DFT results

InGeTaO6 in #102 / r²SCAN / volume: 11 Å³/atom